compound  symmetry  system  theory  remark  result
layered hexagonal (held flat) Al0.75Sc0.25N with Ga on 50% of the cation sites  -  stress-free, one quasi-random Ga24Sc12Al12N48 cell  DFT (PBEsol)  -  a-axis lattice constant 3.413 Å; c lattice parameter 4.456 Å
the reaction MoO2Br2* → MoO2Br* + Br* on Si-terminated tetragonal MoSi2(112)  -  -  harmonic transition-state theory on r²SCAN+rVV10//rev-vdW-DF2  the same calculation in rev-vdW-DF2 missed its lab check on barriers  log10 of the forward rate constant in s⁻¹ at 200 °C 13.0; log10 of the forward rate constant in s⁻¹ at 300 °C 13.1; log10 of the forward rate constant in s⁻¹ at 400 °C 13.1; common logarithm of the reaction probability per molecule striking the surface from the gas at 300 °C 0.0
hydroxylated (-111) surface of monoclinic HfO2 with 2.3 terminal and 2.3 bridging OH groups per nm²  -  C atom (in C2H7OSi; bonded to 3 H and Si; one of 2 alike) of the adsorbed product of the step O-SiMe2(NMe2)* + H2O → O-SiMe2(OH)* + HNMe2 (earlier: SiMe2(NMe2)2 binds at O-H and loses NMe2 as HNMe2), 0.76 nm⁻² coverage  r²SCAN on r²SCAN+rVV10 geometries  the product may have lower forms  ground-state Bader charge of C -0.81 e; Bader charge on C in the core-hole state, including the charge of the hole -1.42 e; increase in the adsorbate's Bader electron population with the core hole (an overestimate of the charge transfer) 0.12
the reaction SiH4* + Cl* → SiH3* + HCl* on Si-terminated CoSi2(111)  -  -  harmonic transition-state theory on optB88-vdW//rev-vdW-DF2  the same calculation in rev-vdW-DF2 missed its lab check on barriers; only an estimate, as no saddle converged  lg(k_rev/s⁻¹) at 300 °C, site-normalised, unit coverages 9.1
elementary step AlH2(acac)* → AlH2* + acac* over the Ru(0001) slab  -  acac: acetylacetonate  r²SCAN+rVV10//rev-vdW-DF2  this method puts whole depositions too far uphill  reaction energy with each species adsorbed separately 1.11 eV
amorphous SiO2 with 4.1 OH per nm²  -  MoO2Cl2 adsorbed on a full inhibitor layer of (dimethylamino)trimethylsilane (bound by SiMe3(NMe2) + H* → SiC3H9* + C2H7N; 2.8 per nm²), 1.45 nm² cell  r²SCAN+rVV10  not checked against measurements; one patch of a glass that a learned potential made; the slab has a lower form  molecular adsorption energy (negative if bound) -0.44 eV
second TS in the aqueous Ga-As bond-breaking reaction between HBr and the GaCl2(H2O)-AsH2 cluster model of GaAs  -  3 further explicit waters, etchant at 1 mol/L, its parts already together, a path on which the metal first binds the new group; at this point: Ga-Br forms  ωB97M-V/SMD//B3LYP-D4  -  WBI(Ga–As_leaving) 0.69; IAO charge on the central Ga atom 0.73 e; IAO charge on the leaving As 0.41 e; Wiberg bond index of the forming Ga–Br bond 0.51
non-crystalline InGaZnO4 formed by cooling at 3 kelvin per picosecond  -  Ga atom (bonded to 4 O; 2.89 Å from the defect) at an O vacancy holding two H (charge +2; as one H on metal and a hydroxyl; the missing O was bonded to 3 Ga; nearest metals Ga at 1.6 Å, Ga at 2.1 Å, Ga at 2.7 Å, Ga at 2.9 Å and In at 3.4 Å)  r2SCAN meta-GGA  not checked against measurements; a learned potential made the glass; includes a lasting rearrangement of the glass; without the cell's charged background, about 0.2 eV higher per unit of positive charge; with the core hole its sign may differ  Ga 1s BE shift (initial state only) vs. mean Ga BE of the defect-free film -0.11 eV; Ga 1s BE shift (initial state only, same atom, defective minus pristine) -0.07 eV
AlI_ads + H_ads → Al_ads + HI_ads on the (111) surface of copper  -  -  harmonic transition-state theory on r²SCAN+rVV10//rev-vdW-DF2  the same calculation in rev-vdW-DF2 missed its lab check on barriers; no saddle, and the path may rise further  log10 of the forward rate coefficient in s⁻¹ per surface site at 200 °C, for unit coverages of the reactants -7.5; log10 of the forward rate coefficient in s⁻¹ per surface site at 300 °C, for unit coverages of the reactants -3.5; log10 of the forward rate coefficient in s⁻¹ per surface site at 400 °C, for unit coverages of the reactants -0.7
gas-phase dissociation Hdmae → dmae + H  -  parent molecule: 2-dimethylaminoethanol, dmae: 2-dimethylaminoethoxyl radical  CCSD(T)//ωB97X-D3(BJ)  not checked against measurements  BDE(0 K) 4.50 eV
step from cyclo[CCHCHCHCH]* and O* (initial state) to cyclo[CCCHCHCH]* and OH* (final state) on the Mo(110) facet  -  -  rev-vdW-DF2  not checked against measurements  reaction energy with each species adsorbed separately 0.57 eV
the reaction SiI3CH2CHCH2* → CH2CHCH2* + SiI3* on Ni/Si-terminated NiSi(111)  -  -  rev-vdW-DF2  not checked against measurements  reaction energy with each species adsorbed separately -1.45 eV
unsupported (101) nanosheet comprising 5 cationic layers of t-ZrO2 (P42/nmc)  -  indexed with a = 3.6 Å, b = 3.6 Å, c = 5.2 Å, 2 × (O → NH) per 45 Å² on each surface  r²SCAN+rVV10  not checked against measurements  in-plane surface stress τ in the direction of the 7.19 Å cell vector (positive in tension) 5.25 N/m; surface stress σ_s perpendicular to the 7.19 Å cell vector (negative if compressive) 4.58 N/m; shear surface stress along the 7.19 Å cell edge (absolute value) 0.01 N/m
amorphous mixed oxide of indium, gallium and zinc in the atomic proportions 1:3:2  -  O atom (of a hydroxyl; neighbours Ga at 1.84 Å (which has 4 O), Zn at 2.15 Å (4 O), In at 2.64 Å (5 O); H at 0.994 Å; 0.99 Å from the defect) at interstitial H (charge -1; as a hydroxyl; nearest metals Ga at 2.3 Å, Zn at 2.6 Å, Ga at 2.7 Å, Zn at 2.9 Å and Zn at 3.3 Å)  r²SCAN ΔSCF  a learned potential made the glass; metals trap two of the electrons, and in HSE06 such forms are almost never as stable as charge +1; without the cell's charged background, about 0.2 eV higher per unit of positive charge  O 1s core-level shift (CLS) from the mean O binding energy in the pristine film 0.43 eV
a-In-Zn-O (cation ratio In:Zn = 1:3)  -  O atom (of a hydroxyl; neighbours Zn at 1.94 Å (which has 4 O), Zn at 2.07 Å (4 O), In at 2.38 Å (6 O); H at 0.973 Å; 0.97 Å from the defect) at interstitial H (charge -1; as a hydroxyl; nearest metals In at 2.4 Å, Zn at 2.5 Å, Zn at 2.6 Å, Zn at 2.8 Å and Zn at 2.9 Å)  HSE06 on r²SCAN geometries  such values missed their lab check; a learned potential made the glass; it may ionize in a larger cell; metals trap two of the electrons, and in HSE06 such forms are almost never as stable as charge +1; includes a lasting rearrangement of the glass  ¹⁷O quadrupolar coupling constant C_Q -5.95 MHz; η_Q 0.45
interstitial O in a stack of monoclinic HfO2(010) between TiN(001) electrodes with 7.5 more O per nm²  -  in the electrode's outer plane at interface 1, 9.4×10¹³ per cm²  HSE06 hybrid DFT  one site in one model; the defect moves or rebonds away from this site  Bader partial charge of O -1.32 e
reaction MgBr(OH)(g) + e⁻ → Mg(OH)⁺(g) + Br(g) + 2e⁻  -  -  B2GP-PLYP-D3(BJ)//ωB97X-D3(BJ)  not checked against measurements  thermochemical reaction threshold ΔE(0 K) 11.59 eV
beta-Si3N4  P63/m  Gd on Si's site  r²SCAN with HSE06 band edges  this method missed its lab check on levels  E_ZPL (electron capture, initial charge 0) 4.36 eV; Franck–Condon shift for electron capture at charge 0 1.51 eV; 300 K emission peak width (FWHM) for capture of a CBM electron by the 0 charge state 0.83 eV
aqueous cleavage of the Si-Si bond of SiH2(OH)-SiH2PH2 (a cluster model of phosphorus-doped silicon) by OH⁻  -  3 additional explicit H₂O, etchant at 1 mol L⁻¹, associative reaction path  r²SCAN-D4/SMD//B3LYP-D4  this method missed its lab check; the change with temperature is unreliable  log10 of the reaction rate per bond in 1/s from the Eyring equation at 80 °C with 1 M etchant 4.6
gaseous Ti(OMe)  -  name: methoxotitanium  B2GP-PLYP-D3(BJ)//ωB97X-D3(BJ)  the doublet is spin-contaminated, so the true gap may differ much; a ground state's spin is unsure  electronic energy difference E(doublet) − E(quartet) 0.01 eV
isolated system of two neutral mercury atoms  -  collision: head-on, energy: CM frame, electronic state: lowest found  scalar-relativistic r²SCAN  not checked against measurements  distance of closest approach at 1 eV 2.396 Å; distance of closest approach at 3 eV 2.161 Å; distance of closest approach at 10 eV 1.886 Å; distance of closest approach at 30 eV 1.625 Å; distance of closest approach at 100 eV 1.328 Å; distance of closest approach at 300 eV 1.064 Å
surface reaction Ti(CH3CH(CH2)CH3)(CH3)Cl2(ads) + H(ads) → Ti(CH3)Cl2(ads) + CH3CH(CH3)CH3(ads) on aluminum-terminated Al3Ti(110)  -  -  r²SCAN+rVV10//rev-vdW-DF2  this method puts whole depositions too far uphill; may include the slab's own magnetism  reaction energy with each species adsorbed separately -0.45 eV
4H-silicon carbide  P63mc, #186  substitutional F on the C site neighboring the C vacancy (FC–VC), 4H polytype, charge 0, spin 1/2, on the quasi-cubic site of C and the quasi-cubic site of C, about C1 symmetry, nucleus: C with 4 Si at 1.86 to 1.89 Å, 1.86 Å from the atom with the most spin  r²SCAN on HSE06 geometries  in a test radical the isotropic part was over 25% off the all-electron value  ¹³C Fermi contact term a 7.05 MHz; ¹³C anisotropic hyperfine parameter b (A∥ = a + 2b) 3.21 MHz
Ir3/W(110)  -  adsorbed without reacting with the surface  DFT (PBEsol)  the same calculation in r2SCAN+rVV10 missed its lab check  energy of the heaped or upright form less the flat-lying form 2.94 eV
CF3CHCCF3⁻ + H fragmentation pathway of electron attachment to an isolated CF3CH=CHCF3 molecule  -  parent molecule: (E)-1,1,1,4,4,4-hexafluoro-2-butene  PBE0-D3(BJ)//ωB97X-D3(BJ)  not checked against measurements  thermochemical reaction threshold ΔE(0 K) 2.15 eV
slab of AlN(10-10) with one NH2 adsorbed at each top-layer Al site and one H at each top-layer N site  -  etch step *Al + *NH2 + HF(g) + H2O(g) → *Al-F + H2O(g) + NH3(g) (HF turning NH2 into NH3, with H2O as the proton's relay), 0.93 nm² surface cell  rev-vdW-DF2//r²SCAN+rVV10  not checked against measurements  energy of co-adsorption of both molecules prior to reaction (exothermic negative) -1.41 eV; ΣE(isolated products) − ΣE(isolated reactants) -1.37 eV; reaction energy ΔE_r (free reactants to adsorbed products, desorption excluded) -1.42 eV; combined desorption energy of the two volatile products 0.05 eV
CuAu-I ordered InGaAs2  P-4m2  C on As's site next to C on As's site, In and Ga in alternate (001) planes (the real alloy is mostly random), charge +2, atom: In with 2 C at 2.64 to 3.11 Å, 2 As at 2.70 to 2.80 Å and 1 In at 3.07 Å, 2.0 Å from the defect  r²SCAN ΔSCF  such values missed their lab check, which had only other elements; one k-point can split like atoms by about 0.3 eV  change in indium 3d binding energy from its perfect-crystal value 0.74 eV; initial-state In 3d binding-energy shift with respect to the pristine crystal 0.75 eV; final-state contribution to the In 3d core-level shift relative to the perfect crystal -0.01 eV
diamond cubic silicon  -  Au substitutional neighboring a N substitutional (AuSi–NSi), charge +1, spin 1/2, about C1 symmetry, nucleus: Au with 3 Si at 2.42 to 2.44 Å, part of the defect, 2.42 Å from the atom with the most spin  r²SCAN on HSE06 geometries  transition-metal guests' couplings missed their lab check; the orbital term is left out, and may be large  ¹⁹⁷Au isotropic hyperfine coupling constant -55.9 MHz; ¹⁹⁷Au anisotropic hyperfine coupling b (A_∥ = a + 2b) 17.8 MHz
transition state of the gas-phase reaction HfCpCl3 + SiH(OSiH3)3 → HfHCl3 + Si(OSiH3)3(cyclo[CHCHCHCHCH])  -  singlet path; second reactant: a molecular model of a hydride; surface modeled: silica  ωB97X-D3(BJ)  another of the model's groups binds in the highest saddle, which may lie too low  magnitude of the imaginary vibrational frequency 96 cm⁻¹; bond length d_Hf–O of the additional bond between the two reacting species 2.28 Å; Mayer bond order (MBO) of the additional Hf–O bond linking the reactants 0.32; bond length d_Hf–Si of the additional bond between the two reacting species 2.95 Å; Mayer bond order (MBO) of the additional Hf–Si bond linking the reactants 0.19; bond length d_C–Si of the additional bond between the two reacting species 2.73 Å
[Cu(NH3)3(OH)]⁺(aq)  -  square planar, doublet  B3LYP-D4/C-PCM with no outer waters  -  maximum harmonic vibrational wavenumber 3812 cm⁻¹
gas-phase reaction Cr(acac)3 → Cr(acac)2 + acac  -  acac: acetylacetonato  PBE0-D3(BJ)  not checked against measurements  bond dissociation energy at 298 K (as an enthalpy) 307.4 kJ/mol; ΔS(298 K, 1 bar) for the reaction 228 J/(mol K)
Al(N(CH3)2)3 adsorbed on Al-terminated γ-TiAl(110)  -  -  rev-vdW-DF2  this method missed its lab check  E_ad (negative = bound) -2.71 eV; formation energy referenced to solid Al and gas-phase CH4, NH3 and H2 2.27 eV